- Zr2Zn2Ga (Cmmm): r2SCAN meta-GGA interband ε2 (0.5 eV) 47, interband ε2 (0.75 eV) 44, interband ε2 (1 eV) 35, interband ε2 (1.25 eV) 27, interband ε2 (1.5 eV) 21, interband ε2 (2 eV) 19
- UTl₂RbCl₆ (#146): r2SCAN+U other spins edge below the valence band top 2.56 eV, other spins edge above the conduction band bottom 0.04 eV
- Cu₂RuTa (#139), 99Ru Mössbauer spectrum: r2SCAN meta-GGA isomer shift against Ru metal (Ru) -0.08 mm/s, quadrupole coupling (Ru) -0.95 mm/s, field gradient Vzz (Ru) -12.3 ×10²¹ V/m², field gradient's asymmetry (Ru) 0.00
- Ga₃Pd₂Ca₂ (#12): r2SCAN meta-GGA width of hyperbolic range 0.00 eV, mean interband ε2 from 800 to 2500 nm 33